Computed values

| Compound | Space group | System | Method | Remark | Result |
|---|---|---|---|---|---|
| ReK2RbO4 | I-4, #82 | at 10 GPa | DFT-HSE06 | - | computed direct band gap 3.759 eV |
| Ta2Ba2O7 | Imma, #74 | - | DFT-HSE06 | - | computed direct band gap 4.772 eV |
| B4N2PAs | R3m, #160 | -0.5% uniaxial strain along [0001] | optB88-vdW | doubtful: the gap is so narrow that the bands may be crossed or inverted | computed direct band gap 0.863 eV |
| InMgRbF4 | I4mm, #107 | - | rev-vdW-DF2 | - | computed direct band gap 3.256 eV |
| MgCd2Se3 | P3m1 | - | evGW0@r2SCAN | - | computed direct band gap 2.133 eV |
| Zn2CsBO3Cl2 | R32, #155 | -1.5% biaxial strain in the (0001) plane | RS-DDH | - | computed direct band gap 8.074 eV |
| Al2AsSb | R3m | +0.5% uniaxial strain along [11-20] | CAM-B3LYP | - | computed direct band gap 3.763 eV |
| BiRbSTe | R3m, #160 | - | GW (G0W0@r2SCAN) | - | computed direct band gap 2.254 eV |
| GaBr2I | C2/m, #12 | at 2 GPa | GLLB-SC | - | computed direct band gap 4.394 eV |
| GaAuSeTe | Cc, #9 | - | HISS | - | computed direct band gap 0.891 eV; hole conductivity effective mass (directional harmonic mean) 0.208 mₑ |
| Zn2BeSe3 | P3m1, #156 | at 1 GPa | GW (G0W0@HSE06) | - | computed direct band gap 3.647 eV |
| MgZnTe2 | Pmn21 | - | rSCAN | - | computed direct band gap 2.208 eV |
| Th4N4BrF3 | I4mm, #107 | - | EV93 | - | computed direct band gap 3.281 eV |
| AlSe | R-3m | - | r2SCAN+D3(BJ) | - | computed direct band gap 2.545 eV |
| GaBNAs | P-6m2, #187 | - | PBE0 | - | computed direct band gap 1.244 eV |
| PS | C2/c | at 4 GPa | DD-RSH-CAM | - | computed direct band gap 2.643 eV |